Simulation summary

Within r2SCAN, Bi2W6Ta7Na (#123) is found to have a mass per unit volume of 15.49 g/cm³, an E_hull (compound itself excluded from the hull) of 77 meV atom⁻¹, a cohesive energy per atom of 6.87 eV per atom and a Fermi-level density of states of 0.54 per eV per atom.